Computed values

| compound | case | method | remark | quadrupole coupling C_Q of ¹⁷O [MHz] | field-gradient asymmetry η |
|---|---|---|---|---|---|
| InGaZnO₄ in the amorphous state | O atom (bonded to 1 Ga and 2 Zn; to 1 Ga and 3 Zn without the defect; 2.69 Å from the defect) at an O vacancy holding two H (charge +2; as one H on metal and a hydroxyl; the missing O was bonded to 1 In, 1 Ga and 1 Zn; nearest metals Ga at 1.8 Å, In at 2.4 Å, Zn at 2.5 Å, Zn at 3.0 Å and Ga at 3.6 Å) | r2SCAN meta-GGA | such values missed their lab check; a learned potential made the glass | 3.95 | 0.29 |